Simulation summary

When the (11-20) surface of Ta3WC3 (space group R3m) (6.1 Å film) is calculated with MACE-MPA-0 (machine-learned potential), the surface energy σ is 2.77 J m⁻².
When the (11-20) surface of MgAs2O6 (space group P-31m) (9.6 Å film) is calculated with r2SCAN+D3(BJ) (remark: doubtful: it includes the strain energy of another functional's geometry), the surface energy σ is 1.65 J m⁻².